Calculated properties

## HgWO$_4$ (mercury(II) tungstate) (space group C2/c)
the study of doping limits (r2SCAN, against HSE06's band edges) results
n-type doping limit (E$_{CBM}$ − E$_F$): 0.98 eV

## Mg2WO5 (space group Cmcm)
the study of doping limits (r2SCAN, against HSE06's band edges) results
n-type doping limit (E$_{CBM}$ − E$_F$): -0.34 eV
E$_F$ − E$_V$ at the p-type doping limit: 2.02 eV

## MgIn$_2$Te$_4$ (magnesium indium telluride) (space group I$\bar{4}$)
the study of doping limits (r2SCAN+rVV10, against HSE06's band edges) results
n-type doping limit (E$_{CBM}$ − E$_F$): 0.44 eV
E$_F$ − E$_V$ at the p-type doping limit: 0.80 eV
larger of the n-type and p-type doping limits: 0.80 eV

## SnMo2O8 (space group P2/c)
the study of doping limits (r2SCAN, against HSE06's band edges) results
n-type doping limit (E$_{CBM}$ − E$_F$): 0.12 eV
E$_F$ − E$_V$ at the p-type doping limit: 2.15 eV

## ilmenite-type magnesium metastannate (space group R$\bar{3}$)
the study of doping limits (r2SCAN, against HSE06's band edges) results
n-type doping limit (E$_{CBM}$ − E$_F$): 0.12 eV
E$_F$ − E$_V$ at the p-type doping limit: 2.02 eV
lower of the two doping limits, each measured into the gap from its band edge: 0.12 eV

## bismuth copper telluride BiCuTe$_2$ (space group Pnma)
the study of doping limits (r2SCAN+rVV10, against HSE06's band edges) results
n-type doping limit (E$_{CBM}$ − E$_F$): 0.25 eV
E$_F$ − E$_V$ at the p-type doping limit: -0.19 eV

## strontium scandium telluride SrSc$_2$Te$_4$ (space group Pnma)
the study of doping limits (r2SCAN+rVV10, against HSE06's band edges) results
n-type doping limit (E$_{CBM}$ − E$_F$): -0.24 eV
E$_F$ − E$_V$ at the p-type doping limit: -0.70 eV
lower of the two doping limits, each measured into the gap from its band edge: -0.70 eV

## stannite-type silver zinc tin sulfide
the study of doping limits (r2SCAN, against HSE06's band edges) results
n-type doping limit (E$_{CBM}$ − E$_F$): 0.22 eV
E$_F$ − E$_V$ at the p-type doping limit: 0.06 eV

## MoNdBO$_6$ (space group P2$_1$/c)
the study of doping limits (r2SCAN, against HSE06's band edges) results
n-type doping limit (E$_{CBM}$ − E$_F$): 0.72 eV

## Ag2CdO4 (space group I41/amd)
the study of doping limits (r2SCAN, against HSE06's band edges) results
n-type doping limit (E$_{CBM}$ − E$_F$): -0.11 eV
E$_F$ − E$_V$ at the p-type doping limit: 0.51 eV

## 8H-silicon carbide
the study of doping limits (r2SCAN, against HSE06's band edges) results
n-type doping limit (E$_{CBM}$ − E$_F$): -1.82 eV
E$_F$ − E$_V$ at the p-type doping limit: -0.64 eV

## barium aluminum antimonide Ba$_3$AlSb$_3$ (space group Cmce)
the study of doping limits (r2SCAN+rVV10, against HSE06's band edges) results
n-type doping limit (E$_{CBM}$ − E$_F$): -0.183 eV
E$_F$ − E$_V$ at the p-type doping limit: -0.07 eV

## MgZn2Te3 (space group Cc)
the study of doping limits (r2SCAN, against HSE06's band edges) results
n-type doping limit (E$_{CBM}$ − E$_F$): 0.38 eV
E$_F$ − E$_V$ at the p-type doping limit: -0.22 eV

## GeClF$_3$ (space group Cmc2$_1$)
the study of doping limits (r2SCAN+rVV10, against HSE06's band edges) results
n-type doping limit (E$_{CBM}$ − E$_F$): 1.20 eV

## AgIn₂AsTe₂ (space group I4̄m2, No. 119)
the study of doping limits (r2SCAN+rVV10, against HSE06's band edges) results
n-type doping limit (E$_{CBM}$ − E$_F$): -0.147 eV
E$_F$ − E$_V$ at the p-type doping limit: 0.02 eV

## Ga4GeAs2Te (space group I-42m)
the study of doping limits (r2SCAN+rVV10, against HSE06's band edges) results
n-type doping limit (E$_{CBM}$ − E$_F$): 0.52 eV
E$_F$ − E$_V$ at the p-type doping limit: 0.11 eV

## Ca2CuZn2As3 (space group P63/mmc)
the study of doping limits (r2SCAN, against HSE06's band edges) results
n-type doping limit (E$_{CBM}$ − E$_F$): 0.57 eV
E$_F$ − E$_V$ at the p-type doping limit: -0.75 eV

## titanium tin oxide TiSnO$_4$ (space group Cmmm)
the study of doping limits (r2SCAN, against HSE06's band edges) results
n-type doping limit (E$_{CBM}$ − E$_F$): -0.31 eV
E$_F$ − E$_V$ at the p-type doping limit: 1.11 eV

## copper zinc indium selenide CuZn$_2$InSe$_4$ (space group I$\bar{4}$2m)
the study of doping limits (r2SCAN+rVV10, against HSE06's band edges) results
n-type doping limit (E$_{CBM}$ − E$_F$): 0.284 eV
E$_F$ − E$_V$ at the p-type doping limit: 0.26 eV

## barium calcium germanide BaCaGe (space group Pnma)
the study of doping limits (r2SCAN, against HSE06's band edges) results
n-type doping limit (E$_{CBM}$ − E$_F$): -0.718 eV

## KLaS4 (space group P4/nbm)
the study of doping limits (r2SCAN+rVV10, against HSE06's band edges) results
n-type doping limit (E$_{CBM}$ − E$_F$): 1.12 eV
E$_F$ − E$_V$ at the p-type doping limit: -0.40 eV
lower of the two doping limits, each measured into the gap from its band edge: -0.40 eV

## HgMgSeS (space group R3m)
the study of doping limits (r2SCAN+rVV10, against HSE06's band edges) results
n-type doping limit (E$_{CBM}$ − E$_F$): -0.19 eV
E$_F$ − E$_V$ at the p-type doping limit: -0.37 eV

## half-Heusler RuTaSb
the study of doping limits (r2SCAN+rVV10, against HSE06's band edges) results
n-type doping limit (E$_{CBM}$ − E$_F$): -0.19 eV
E$_F$ − E$_V$ at the p-type doping limit: -0.08 eV

## CaSiP$_2$ (space group P4$_1$2$_1$2)
the study of doping limits (r2SCAN, against HSE06's band edges) results
n-type doping limit (E$_{CBM}$ − E$_F$): 0.31 eV
E$_F$ − E$_V$ at the p-type doping limit: 0.30 eV